First-principles data

crystal  symmetry  case  theory  result
Sc2Mn2Ga2C  C2/m  at 20 GPa  r²SCAN-L  electronic DOS in a window of about ±0.2 eV centered on the Fermi energy 0.483 states/eV per atom
V₄GaPb  No. 123  -  LDA  electronic DOS in a window of about ±0.2 eV centered on the Fermi energy 0.635 states/eV per atom
TiSe₂ (titanium(IV) selenide)  No. 166  -  vdW-DF2  electronic DOS in a window of about ±0.2 eV centered on the Fermi energy 0.307 states/eV per atom; average band velocity magnitude at EF 2.682 10⁵ m/s; arithmetic mean of the Voigt and Reuss shear moduli 12.03 GPa; isotropic Young's modulus in the Voigt–Reuss–Hill (VRH) scheme 31.67 GPa; elastic modulus C11 93.06 GPa; elastic modulus C12 22.70 GPa
Cu₄CdAl  No. 12  at the lattice parameters of Cu₄ZnAl  PBEsol  electronic DOS in a window of about ±0.2 eV centered on the Fermi energy 0.265 states/eV per atom
Fe5Sn  C2/m  spins ferromagnetic  vdW-DF2  electronic DOS in a window of about ±0.2 eV centered on the Fermi energy 0.749 states/eV per atom; DOS spin polarization near EF -19.80 %; largest on-site spin moment 2.382 μB
Cu₄Al  No. 166  +1.8% [0001]/[112̄0] shear strain  WC  electronic DOS in a window of about ±0.2 eV centered on the Fermi energy 0.315 states/eV per atom; energy relative to the unstrained structure 0.609 meV/atom; shear component of the stress tensor 0.924 GPa
BaYMn4P4  P4/mmm  -  PBEsol  electronic DOS in a window of about ±0.2 eV centered on the Fermi energy 0.777 states/eV per atom; DOS spin polarization near EF -29.25 %; largest on-site spin moment 1.303 μB; magnetocrystalline anisotropy energy (positive for an easy axis) 0.083 meV/atom; E_MCA/V (easy axis positive) 0.839 MJ/m³; orbital magnetic moment of the most magnetic element 0.013 μB
Ca2LiGa3Al4  P-4m2  -  r²SCAN+rVV10  electronic DOS in a window of about ±0.2 eV centered on the Fermi energy 0.208 states/eV per atom
V₇Ru  No. 139  uniaxial [001] strain of -1.5%  HSE06  electronic DOS in a window of about ±0.2 eV centered on the Fermi energy 0.803 states/eV per atom; energy relative to the unstrained structure 1.428 meV/atom; σ (uniaxial, tension positive) -1.667 GPa
Li₂RhGa  No. 216  (001) plane strained biaxially by -2.4%  HSE12s  electronic DOS in a window of about ±0.2 eV centered on the Fermi energy 0.270 states/eV per atom; average band velocity magnitude at EF 9.267 10⁵ m/s; mean in-plane stress (negative in compression) -1.214 GPa
NpTe (neptunium monotelluride)  No. 221  -  PBEsol  electronic DOS in a window of about ±0.2 eV centered on the Fermi energy 3.211 states/eV per atom; average band velocity magnitude at EF 1.056 10⁵ m/s; DOS spin polarization near EF 89.27 %; arithmetic mean of the Voigt and Reuss shear moduli 44.58 GPa; isotropic Young's modulus in the Voigt–Reuss–Hill (VRH) scheme 111.9 GPa; elastic modulus C11 124.8 GPa
In₂AlP₃  No. 139  -  r2SCAN  electronic DOS in a window of about ±0.2 eV centered on the Fermi energy 0.411 states/eV per atom
TiPtSe₂Te₂  No. 164  -  HSE06  electronic DOS in a window of about ±0.2 eV centered on the Fermi energy 0.152 states/eV per atom
Y₃NiZn₂Al₃  No. 189  uniaxial strain ∥ [0001]: +2%, transverse dimensions constant  vdW-DF3-opt1  electronic DOS in a window of about ±0.2 eV centered on the Fermi energy 0.727 states/eV per atom; energy relative to the unstrained structure 2.006 meV/atom; σ (uniaxial, tension positive) 2.042 GPa
Ba₂Pt₂Pd₂P₃  No. 119  at the lattice parameters of Ca₂Pt₂Pd₂P₃  TASK  electronic DOS in a window of about ±0.2 eV centered on the Fermi energy 0.404 states/eV per atom
ZrIrAl  No. 189  -  optPBE-vdW  electronic DOS in a window of about ±0.2 eV centered on the Fermi energy 0.565 states/eV per atom
CuO2  I41/amd  -  r²SCAN+rVV10  electronic DOS in a window of about ±0.2 eV centered on the Fermi energy 0.747 states/eV per atom
ordered Hf₂In₀.₅Al₀.₅  No. 65  -  r2SCAN  electronic DOS in a window of about ±0.2 eV centered on the Fermi energy 0.371 states/eV per atom
Ga4NP2As  Pmm2  -  LDA  electronic DOS in a window of about ±0.2 eV centered on the Fermi energy 0.021 states/eV per atom
MnFe₃Co₂Ni₄  No. 25  -  HSE06  electronic DOS in a window of about ±0.2 eV centered on the Fermi energy 0.363 states/eV per atom; DOS spin polarization near EF -43.43 %; largest on-site spin moment 3.840 μB
Ag2Se3  Immm  -  LDA  electronic DOS in a window of about ±0.2 eV centered on the Fermi energy 0.378 states/eV per atom
ZrCo₄Cu  No. 216  ferromagnetic alignment  PBEsol  electronic DOS in a window of about ±0.2 eV centered on the Fermi energy 1.373 states/eV per atom; DOS spin polarization near EF -65.39 %; largest on-site spin moment 1.158 μB
PbCdTe₂  No. 38  -  rev-vdW-DF2  electronic DOS in a window of about ±0.2 eV centered on the Fermi energy 0.217 states/eV per atom
NbSnPtTe₆  No. 146  -  BEEF-vdW  electronic DOS in a window of about ±0.2 eV centered on the Fermi energy 0.499 states/eV per atom